Computed values

Task: estimate the scalar-relativistic r2SCAN result for the isolated neutral Cu–Br diatomic system (lowest-energy electronic solution found).
Answer: energy of the highest occupied orbital at an internuclear distance of 0.6 Å -2.61 eV, energy of the highest occupied orbital at an internuclear distance of 0.7 Å -2.45 eV, energy of the highest occupied orbital at an internuclear distance of 0.8 Å -5.16 eV, energy of the highest occupied orbital at an internuclear distance of 0.9 Å -6.17 eV, energy of the highest occupied orbital at an internuclear distance of 1 Å -6.72 eV and energy of the highest occupied orbital at an internuclear distance of 1.1 Å -7.13 eV

Q: What does DFT (PBEsol) give for the Sc vacancy on Sc/Si-terminated CrB-type ScSi(010) (ideal cut, lowest-energy termination) (remark: not checked against measurements)?
A: The ΔEf^eff vs. stoichiometric bulk at 300 °C is 0.72 eV.